Computed values

HSE06+SOC gives rhombohedral Bi2Te3 (space group R-3m) a minimum electron effective mass m*e,min over all directions of 0.11 m0, a me* (heaviest direction) of 1.3 m0, an n-type DOS effective mass of 0.35 m0, a Nc at 300 K of 5.2e+18 cm⁻³, an effective mass of holes of 0.17 m0 and a smallest principal hole effective mass of 0.14 m0. Experimentally, it has an electron mass of 0.58 m_e (tetradymite, density-of-states) and a hole mass of 0.21 m_e (300 K).
HSE06+SOC gives PbO2 (space group Pnma) a minimum electron effective mass m*e,min over all directions of 0.12 m0, a me* (heaviest direction) of 0.14 m0, an n-type DOS effective mass of 0.13 m0, a Nc at 300 K of 1.1e+18 cm⁻³, an effective mass of holes of 3.6 m0 and a smallest principal hole effective mass of 2.3 m0.